Simulation summary

DLPNO-CCSD(T)/CBS//B3LYP-D4 plus ωB97M-V/SMD solvation predicts that the hydrolytic cleavage of the Si–O bond in aqueous Si(OH)F$_2$-OH (associative mechanism in pure water, 3 extra explicit H2O, alternative to the lowest-energy path found) (remark: this method missed its lab check; the vibrations don't confirm a saddle) has a Gibbs energy barrier at 25 °C (largest rise from the reactants or any minimum reached first) of 78.6 kJ/mol. LC-ωPBE-D3(BJ)/SMD//B3LYP-D4 gives aqueous Si–C hydrolysis by H2O in SiC or SiCO modeled as a SiF$_3$-CH$_2$CH$_2$SiH$_3$ cluster (3 additional explicit water molecules, pure water, associative mechanism) (remark: this method missed its lab check) a Gibbs energy barrier at 25 °C (largest rise from the reactants or any minimum reached first) of 143.9 kJ/mol and a log10 of the Eyring rate per bond in s⁻¹ (25 °C, in pure water) of -12.4. r2SCAN-D4/SMD//B3LYP-D4 predicts that the aqueous cleavage of the Si-O bond of Si(OH)3-OB(OH)3⁻ (a cluster model of borosilicate glass) by F⁻ (microsolvated by 3 extra waters, 1 mol/L etchant, associative route, not the most favorable path found) (remark: this method missed its lab check; continuum solvation is poor at so high a charge) has a Gibbs energy barrier at 25 °C (largest rise from the reactants or any minimum reached first) of 72.5 kJ/mol. LC-ωPBE-D3(BJ)/SMD//B3LYP-D4 gives the aqueous cleavage of the Ge-Si bond of GeH-Si at a corner of a ten-atom cage cut from silicon and capped with H, as on a (111) face, with Si elsewhere (a cluster model of SiGe) by OH⁻ (extra explicit H2O: 3, etchant: 1 mol/L, pathway: direct, no adduct) (remark: this method missed its lab check; ωB97M-V's barriers for Ge and SiGe are far above those from measured etch rates) a Gibbs energy barrier at 25 °C (largest rise from the reactants or any minimum reached first) of 146.9 kJ/mol and a log10 of the Eyring rate per bond in s⁻¹ (25 °C, 1 mol/L of etchant) of -12.9.